Simulation summary

Q: What does rev-vdW-DF2 give for scission of a ring bond in cyclo[CCCHCH2CHCCHCH]*, yielding CCHCH2CHCCHCHC*, on Pt(111) (remark: this method missed its lab check)?
A: The reaction barrier measured from the adsorbed reactant is 1.03 eV.

Q: What does r2SCAN+rVV10//rev-vdW-DF2 give for Hf(N(CH3)2)4(NH3)* ⟶ Hf(N(CH3)2)4* + NH3* at the Hf/N-terminated HfN(100) surface (remark: the same calculation in rev-vdW-DF2 missed its lab check)?
A: The reaction barrier measured from the adsorbed reactant is 0.41 eV.

Task: estimate the rev-vdW-DF2 result for the reaction Co(iPr-dad)* → Co(CH3CH(CH3)NCHCNCH(CH3)CH3)* + H* on Co/Si-terminated CoSi2(110) (iPr-dad: 1,4-diisopropyl-1,4-diazabutadiene) (remark: this method missed its lab check; the barrier may be too low, as DFT didn't follow the whole path; the barrier may be far too high, as the path may not begin at the reactant's lowest pose).
Answer: reaction barrier measured from the adsorbed reactant 0.81 eV

Q: What does rev-vdW-DF2 give for CH3C(CH)O* → CH2C(CH)O* + H* on Al/Cu-terminated η2-CuAl(001) (axes b < c < a) (remark: this method missed its lab check)?
A: The reaction barrier measured from the adsorbed reactant is 1.35 eV.

Task: estimate the RPBE//rev-vdW-DF2 result for the reaction Rh(C2H4)2(acac)* → Rh(CH3C(O)CHC(CH2)O)(C2H4)2* + H* on Rh(111) precovered with 15.9 Si per nm² (1.57 nm² cell, acac: acetylacetonate) (remark: the reactant is unbound in this method, so this means little).
Answer: reaction barrier measured from the adsorbed reactant 2.05 eV

Q: What does optB88-vdW//rev-vdW-DF2 give for the MoBr3–Br bond-breaking step MoBr4* → MoBr3* + Br* on Si-terminated t-MoSi2(112) with 6.5 CH3 nm⁻² preadsorbed (1.24 nm² cell) (remark: the same calculation in rev-vdW-DF2 missed its lab check on clean surfaces' barriers; the surface itself rearranges; the layer rearranges into a higher form than its reference, and a lower one may exist; an adsorbed state may be short-lived; the layer has a lower arrangement that the search missed; may include a further rebuilding of the surface)?
A: The reaction barrier measured from the adsorbed reactant is 0.98 eV.

Task: estimate the optB88-vdW//rev-vdW-DF2 result for the reaction Al(CH3)3* → Al(CH3)2* + CH3* on Mo(110) precovered with 2.3 acac per nm² (1.75 nm² cell, acac: acetylacetonate) (remark: the same calculation in rev-vdW-DF2 missed its lab check on clean surfaces' barriers; the layer has a lower arrangement that the search missed).
Answer: reaction barrier measured from the adsorbed reactant 0.11 eV and E_TS relative to the gas-phase reactant -0.81 eV

Task: estimate the RPBE//rev-vdW-DF2 result for the reaction Ru(CH2CHCHCH2)(PhEt)* → Ru(CH2CHCHCH)(PhEt)* + H* on Ru(10-15) precovered with 1.2 PhEt per nm² (1.69 nm² cell, PhEt: ethylbenzene) (remark: an adsorbate's ring lies on the surface, and has nearly left its metal).
Answer: reaction barrier measured from the adsorbed reactant 0.37 eV

Q: What does optB88-vdW//rev-vdW-DF2 give for the reaction Ni(acac)2* → Ni(CH3C(O)CC(CH3)O)(acac)* + H* on Al/Ni-terminated NiAl(110) precovered with 4.9 C2H5 per nm² (1.64 nm² cell, acac: acetylacetonate) (remark: the same calculation in rev-vdW-DF2 missed its lab check on clean surfaces' barriers)?
A: The reaction barrier measured from the adsorbed reactant is 2.26 eV and the E_TS relative to the gas-phase reactant is 1.21 eV.

Task: estimate the optB88-vdW//rev-vdW-DF2 result for the dissociation step *SiF(CH3)3 → *SiF(CH3)2 + *CH3 on the (110) facet of W (remark: the same calculation in rev-vdW-DF2 missed its lab check; a lower path, on which other bonds change too, may exist; only an estimate, as no saddle converged).
Answer: reaction barrier measured from the adsorbed reactant 1.36 eV and E_TS relative to the gas-phase reactant 0.72 eV

Task: estimate the rev-vdW-DF2 result for the reaction CH3C(C)CH* → CH3CC* + CH* on Al/Ru-terminated RuAl(110) (remark: this method missed its lab check).
Answer: reaction barrier measured from the adsorbed reactant 0.75 eV

Task: estimate the optB88-vdW//rev-vdW-DF2 result for bond scission in CH2N* forming HCN* + H* on Al-terminated θ-CuAl2(001) after preadsorption of 8.2 N atoms nm⁻² (1.46 nm² cell) (remark: the same calculation in rev-vdW-DF2 missed its lab check on clean surfaces' barriers; the surface itself rearranges; the layer rearranges into a higher form than its reference, and a lower one may exist; the layer has a lower arrangement that the search missed; the search may have missed a lower arrangement of the layer; may include a further rebuilding of the surface).
Answer: reaction barrier measured from the adsorbed reactant 1.14 eV

Q: What does RPBE//rev-vdW-DF2 give for the reaction AlH(CH3)2Cl* → AlH(CH3)2* + Cl* on Al-terminated Ni2Al3(10-11) (remark: an earlier saddle may be higher)?
A: The reaction barrier measured from the adsorbed reactant is 0.18 eV.

Q: What does rev-vdW-DF2 give for the reaction Ir(MeCp)(cod)* → Ir(cod)* + (MeCp)* on Ir(211) precovered with 1.1 (MeCp) per nm² (1.82 nm² cell, cod: 1,5-cyclooctadiene) (remark: this method missed its lab check on clean surfaces' barriers; an adsorbate's ring lies on the surface, and has nearly left its metal)?
A: The reaction barrier measured from the adsorbed reactant is 0.11 eV.

Q: What does rev-vdW-DF2 give for SiF3CH3(ads) → CH3(ads) + SiF3(ads) on NiSi(010) (Ni–Si termination, axis order b < a < c) (remark: this method missed its lab check; only an estimate, as no saddle converged)?
A: The reaction barrier measured from the adsorbed reactant is 0.95 eV and the E_TS relative to the gas-phase reactant is 0.68 eV.

Q: What does r2SCAN+rVV10//rev-vdW-DF2 give for the reaction WO2Cl2* → WO2Cl* + Cl* on Si-terminated tetragonal WSi2(112) precovered with 4.8 CH3 per nm² (1.24 nm² cell) (remark: the same calculation in rev-vdW-DF2 missed its lab check on clean surfaces' barriers; the surface itself rearranges; the layer rearranges into a higher form than its reference, and a lower one may exist; the barrier may be far too high, as the path may not begin at the reactant's lowest pose; the saddle has no imaginary mode on a rigid slab)?
A: The reaction barrier measured from the adsorbed reactant is 1.41 eV.

Task: estimate the optB88-vdW//rev-vdW-DF2 result for the dissociation of adsorbed Al(CH3)2Cl into adsorbed Al(CH3)2 and Cl on PF3-precovered Al/Co-terminated CoAl(110) (3.3 PF3/nm²) (0.91 nm² cell) (remark: the same calculation in rev-vdW-DF2 missed its lab check on clean surfaces' barriers; an adsorbate has partly split; the saddle is mainly another motion than the bond's breaking).
Answer: reaction barrier measured from the adsorbed reactant 0.07 eV

Q: What does r2SCAN+rVV10//rev-vdW-DF2 give for the reaction Si2H6* → 2 SiH3* on Si-terminated NiSi2(111) precovered with 15.6 Si per nm² (1.15 nm² cell) (remark: the same calculation in rev-vdW-DF2 missed its lab check on clean surfaces' barriers)?
A: The reaction barrier measured from the adsorbed reactant is 1.13 eV, the E_TS relative to the gas-phase reactant is 0.81 eV and the ΔE_a,app (covered − clean), with gas-phase reference states is 0.30 eV.